compound; symmetry; system; functional; remark; result
Ni1 Pt3 Ta6; Amm2, No. 38; -; HSE12s; -; electronic density of states near the Fermi level (within about 0.2 eV) 0.629 states/eV per atom
Cu2 S1 Te2 Ti1; C2/m, No. 12; -; r2SCAN; -; enthalpy of formation -0.64 eV per atom
Ag3 In1 Sr2; Cm, No. 8; -; LDA; doubtful: it includes the strain energy of another functional's geometry; enthalpy of formation -0.31 eV per atom
ordered AlAs0.8Sb0.2; I-4, No. 82; +1.6% uniaxial strain parallel to [001]; r2SCAN; -; "softest optical mode frequency at q = 0 (negative if unstable) 106.3 cm^-1; directionally averaged lattice thermal conductivity κL at 300 K 48.80 W m⁻¹ K⁻¹; lattice thermal conductivity κ⊥ (normal to c) at 300 K 48.59 W m⁻¹ K⁻¹; c-axis lattice thermal conductivity at 300 K 49.20 W m⁻¹ K⁻¹; average lattice thermal conductivity of the isotopically pure crystal at 300 K 49.50 W m⁻¹ K⁻¹"
In1 Pt1 Ti6; Pm-3, No. 200; -; HSE06; -; calculated VBM–CBM gap 0.00 eV
As2 Bi2 Pd4 Zr3; I-42m, No. 121; -; PBEsol; -; K0 110 GPa
S1 Se1 Sn1; I212121, No. 24; -; PBEsol; -; enthalpy of formation -0.29 eV per atom
ordered Sc0.5Ga0.5N; R-3m, No. 166; -; TM; -; V/N 10.4 A^3/atom
O4 Pt1 Sr2; Imma, No. 74; same cell size and shape as Ca2PtO4; HSE12; -; calculated VBM–CBM gap 3.30 eV
Pb4 S1 Se4 Zn1; Imm2, No. 44; -; r2SCAN; doubtful; hole eff. mass (directional harmonic avg.) 0.199 m0
Ag1 Ga5 Te8; P-42m, No. 111; -; PET-OMat-S (machine-learned potential); without LO-TO splitting; ω_max(Γ) 220 cm^-1
Ga1 Ge1 Ir2 Sr2; P4mm, No. 99; -; r2SCAN; -; "electronic density of states near the Fermi level (within about 0.2 eV) 0.483 states/eV per atom; polarization-averaged intraband plasma energy 3.101 eV; in-plane Drude plasma frequency 3.080 eV; Drude plasma energy ħω_p along the c axis 3.144 eV; ρ0λ averaged over transport directions 22.17 10⁻¹⁶ Ω m²; ρλ figure of merit for basal-plane transport 22.18 10⁻¹⁶ Ω m²"